Computed values

[HSE06-D3(BJ)//r2SCAN+rVV10 with a CCSD(T) cluster correction] amorphous SiO2 (4.1 F nm⁻²), etch step (*O)SiF3 + CF3(g) → *O• + SiF3(CF3)(g) (CF3• breaking the last Si-O back bond, from the Si side; once the site has reacted with 1 HF), four-coordinate silicon site, initial bond distances 1.56, 1.56 and 1.57 Å to fluorine and 1.60 Å to oxygen, 1.45 nm² cell (remark: this method missed its lab check on barriers; one patch of a glass that a learned potential made; one site of one small amorphous model; semilocal DFT tends to lower or remove radicals' barriers; the surface is metastable, as it has a lower form): barrier height measured from the adsorbed state = 3.10 eV, energy of the TS referenced to the separated reactants = 2.84 eV, activation energy of the reverse reaction, measured from the adsorbed products = 0.34 eV, max_(i<j) (Ej − Ei) along the reaction path, including desorption = 3.10 eV
[HSE06-D3(BJ)//r2SCAN+rVV10] (0001)-oriented beta-Si3N4 with surface concentrations of 6.0 NH2/nm2 and 6.0 NH/nm2, reaction N-Ti(NH2)(NMe2)2* + NH3 → N-Ti(NH2)2(NMe2)* + HNMe2 (co-reactant's ligand exchange; following N-H* + Ti(NMe2)4 → N-Ti(NMe2)3* + HNMe2 and then N-Ti(NMe2)3* + NH3 → N-Ti(NH2)(NMe2)2* + HNMe2; the grafted Ti is bonded to one NH of the surface), A_cell = 1.50 nm² (remark: r2SCAN+rVV10 missed its lab check on barriers): intrinsic activation energy (adsorbed state to transition state) = 1.02 eV, E(TS) − E(separated reactants) = 0.69 eV, reverse barrier height measured from the adsorbed product state = 0.33 eV, effective activation barrier E_eff (maximum height of any state above any preceding state, desorption included) = 1.02 eV